Calculations on the fragmentation of surface-bound Ru(cyclo[CCHCHCHCHCH]) into Ru and cyclo[CCHCHCHCHCH] adsorbates on the (110) face of RuAl (Al/Ru-terminated) with RPBE//rev-vdW-DF2 (remark: this method puts whole depositions too far uphill; an adsorbate's ring lies on the surface, and has nearly left its metal) yield a reaction energy (each species adsorbed separately) of 1.12 eV.
With optB88-vdW//rev-vdW-DF2, we obtain for hydrogen loss from adsorbed SiHCH₃ (SiHCH₃* → SiCH₃* + H*) on the Ni/Si-terminated NiSi(010) slab with bulk axes b < a < c (remark: not checked against measurements) a reaction energy (each species adsorbed separately) of -0.17 eV.
With RPBE//rev-vdW-DF2, we obtain for *Ir(CH₂CHCH₂)(CO)₃ → *Ir(CH₂CHCH)(CO)₃ + *H over Ir(100) (remark: this method puts whole depositions too far uphill) a reaction energy (each species adsorbed separately) of -0.38 eV.
With r2SCAN+rVV10, we obtain for the etch step *Zr + *NH2 + HF(g) → *Zr-F + NH3(g) (HF turning NH2 into NH3; once the site has reacted with 2 HF) on bare ZrN(100) (1.36 nm² cell) (remark: not checked against measurements; other bonds change too) a reaction energy (from the separated reactants to the separated products, at the best site found) of -0.64 eV.
With r2SCAN+rVV10//rev-vdW-DF2, we obtain for SiBr₂CH₃(ads) → SiBrCH₃(ads) + Br(ads) on hexagonal MoSi₂(10-11) (Si termination) (remark: not checked against measurements; the surface itself rearranges) a reaction energy (each species adsorbed separately) of -0.93 eV.
With r2SCAN+rVV10//rev-vdW-DF2, we obtain for the reaction C2H2* → 2 CH* on Si/Ti-terminated C54-TiSi2(131) (axes a < b < c) (remark: not checked against measurements) a reaction energy (each species adsorbed separately) of -0.25 eV.
With r2SCAN+rVV10, we obtain for the reaction Si-O + CH3OH → Si-OCH3 + H-O of one molecule with one Si-O bond in BPSG oxide with atomic ratios B/Si = 3/14 and P/Si = 2/14 (simulation cell Si₂₈B₆P₄O₇₅) (at one 1.62 Å bond picked as typical, with the attacked Si bonded to 4 O, and the leaving O to 2 Si at an angle of 143° to the bond) (remark: this method missed its lab check on reaction energies; the glass is a bond-switching model) a reaction energy (from the free gas and the empty glass, negative if favourable) of 0.38 eV.
With r2SCAN+rVV10//rev-vdW-DF2, we obtain for the reaction Ti(CH3)2Cp2* + H* → Ti(CH3)Cp2* + CH4* on N/Ti-terminated TiN(100) (remark: this method puts whole depositions too far uphill) a reaction energy (each species adsorbed separately) of -1.44 eV.
Calculations on the reaction Al(N(CH3)2)* → Al* + N(CH3)2* on Al/Cu-terminated η2-CuAl(001) (axes b < c < a) with r2SCAN+rVV10//rev-vdW-DF2 (remark: this method puts whole depositions too far uphill) yield a reaction energy (each species adsorbed separately) of 0.50 eV.
Calculations on the ligand transfer F* + TiCl4 → Cl* + TiFCl3, which hands Cl to a top Zr atom (originally bonded to 5 F and 3 O; already with 1 Cl in place of as many F) on F-covered monoclinic ZrO₂(-111), 18.0 F atoms/nm² (1.33 nm² cell) with RPBE//r2SCAN+rVV10 (remark: not checked against measurements; the ligand ends on another atom; the starting surface has a lower form; the surface is metastable, as it has a lower form) yield a reaction energy (from the most strongly bound state found to the separated products) of -0.52 eV.
With rev-vdW-DF2 on r2SCAN+rVV10 geometries, we obtain for the reaction Si-C + HBr → Si-Br + H-C of one molecule with one Si-C bond in amorphous Si₄₀C₄₄H₆₀ (SiC:H, [H] = 42 at.%) (at one 1.92 Å bond picked as typical, with the attacked Si bonded to 4 C, and the leaving C to 2 H and 2 Si at angles of 103°, 109° and 120° to the bond) (remark: the same calculation in r2SCAN+rVV10 missed its lab check on reaction energies; the glass is a bond-switching model) a reaction energy (from the free gas and the empty glass, negative if favourable) of 2.20 eV.
Calculations on the dissociation of adsorbed SiCl₂F into adsorbed SiCl₂ and F on the Si/Ti-terminated Ti₅Si₃(0001) surface with optB88-vdW//rev-vdW-DF2 (remark: not checked against measurements; the program warned about an electronic state) yield a reaction energy (each species adsorbed separately) of -1.20 eV.
With r2SCAN+rVV10, we obtain for the etch step (*Si)2(*SiF)SiF + NF3(g) → (*Si)(*SiF)SiF2 + *Si(NF2) (NF3 breaking the Si-Si back bond) on (100) silicon with a 2×1 dimer reconstruction and every dimer atom singly F-terminated (1.18 nm² cell) (remark: not checked against measurements; other bonds change too) a reaction energy (from the separated reactants to the product) of -1.90 eV.
Calculations on Ta(NH₂)I₄* → TaI₄* + NH₂* on the N-terminated ε-TaN(10-11) surface with r2SCAN+rVV10//rev-vdW-DF2 (remark: this method puts whole depositions too far uphill) yield a reaction energy (each species adsorbed separately) of -0.55 eV.
With rev-vdW-DF2, we obtain for the reaction Si3H8* → SiH3SiHSiH3* + H* on Si-terminated MnP-type RhSi(011) (axes b < a < c) precovered with 4.4 PF3 per nm² (1.58 nm² cell) (remark: not checked against measurements; it may split as it lands; an adsorbed state may be short-lived) a reaction energy (each species adsorbed separately) of 0.15 eV.
With RPBE//r2SCAN+rVV10, we obtain for the etch step *ZnBr + *O + HBr(g) → *ZnBr-Br + *O-H, where Br is shared with Zn (HBr splitting its H-Br bond; once the site has reacted with 1 HBr) on pristine wurtzite ZnO(10-10) (1.34 nm² cell) (remark: not checked against measurements) a reaction energy (from the separated reactants to the product) of -1.59 eV.
With r2SCAN+rVV10//rev-vdW-DF2, we obtain for the reaction SiH2Cl2* → SiHCl2* + H* on Si-terminated CoSi2(111) precovered with 3.6 CO per nm² (1.12 nm² cell) (remark: not checked against measurements) a reaction energy (each species adsorbed separately) of -0.58 eV.
With rev-vdW-DF2 on r2SCAN+rVV10 geometries, we obtain for the reaction Si-Si + H2 → Si-H + H-Si of one molecule with one Si-Si bond in SiN:H (Si-rich, amorphous, H content 13 at.%, model Si₅₂N₅₆H₁₆) (at one 2.6 Å bond picked for a low transition state, with the attacked Si bonded to 2 N and 2 Si, and the leaving Si to 1 N and 3 Si at angles of 109°, 112° and 126° to the bond) (remark: the same calculation in r2SCAN+rVV10 missed its lab check on reaction energies; the glass is a bond-switching model) a reaction energy (from the free gas and the empty glass, negative if favourable) of 0.14 eV.
Calculations on the MoO* → Mo* + O* step on Si-terminated Mo₃Si(110) carrying a preadsorbed silicon density of 14.8 per nm² (1.35 nm² cell) with rev-vdW-DF2 (remark: this method puts whole depositions too far uphill; the surface itself rearranges; an adsorbed state may be short-lived; the layer has a lower arrangement that the search missed) yield a reaction energy (each species adsorbed separately) of -0.65 eV.
Calculations on *OOH → *OH + *O over Pt(111) with rev-vdW-DF2 (remark: not checked against measurements) yield a reaction energy (each species adsorbed separately) of -1.83 eV.
With HSE06-D3(BJ)//r2SCAN+rVV10 with a CCSD(T) cluster correction, we obtain for the etch step (*C)3Si• + Br2(g) → (*C)3SiBr + Br(g) (the dangling bond taking Br from Br2) on 4H-SiC(0001) slab whose top-layer Si atoms are each capped with a single H (0.98 nm² cell) (remark: not checked against measurements; on the hexagonally stacked one of this polytype's two terraces; without the halogen atom's spin-orbit coupling) a reaction energy (from the separated reactants to the separated products) of -2.32 eV and a reaction energy (from the separated reactants to the adsorbed products, before desorption) of -2.48 eV.
Calculations on the etch step (*O)3SiF + HF(g) → (*O)2SiF2 + *OH (HF breaking the Si-O back bond, with a neighbouring group of the surface as the proton's relay) on a-SiO₂ slab carrying 1.4 free OH per nm² of surface (at the Si that starts bonded to F at 1.58, O at 1.63, O at 1.63 and O at 1.65 Å, whose 1.63 Å bond breaks, 1.45 nm² cell) with rev-vdW-DF2//r2SCAN+rVV10 (remark: not checked against measurements; one patch of a glass that a learned potential made; one site of one small amorphous model; other bonds change too; the surface is metastable, as it has a lower form) yield a reaction energy (from the separated reactants to the product) of -1.11 eV.
With RPBE//r2SCAN+rVV10, we obtain for the etch step (*N)(*O)2Si(NH2) + HF(g) + HF(g) → (*N)(*O)2SiF + HF(g) + NH3(g) (HF replacing NH2, with a second HF as the proton's relay) on a-Si₂N₂O (1.7 NH₂ nm⁻², 3.4 OH nm⁻², 3.4 NH nm⁻²) (at the Si that starts bonded to O at 1.63, O at 1.64, N at 1.71 and N at 1.72 Å, whose 1.71 Å bond breaks, 1.18 nm² cell) (remark: not checked against measurements; its edge-sharing tetrahedra may be unusually reactive; one patch of a glass that a learned potential made; one site of one small amorphous model; the surface is metastable, as it has a lower form) a reaction energy (from the separated reactants to the separated products) of -0.94 eV, a reaction energy (from the separated reactants to the adsorbed products, before desorption) of -1.46 eV and a desorption energy of both gaseous products of 0.52 eV.
With rev-vdW-DF2, we obtain for the reaction Al(hfac)Cl* → AlCl* + hfac* on Al/Cu-terminated θ-CuAl2(101) (hfac: hexafluoroacetylacetonate) (remark: this method puts whole depositions too far uphill; the surface itself rearranges) a reaction energy (each species adsorbed separately) of 0.85 eV.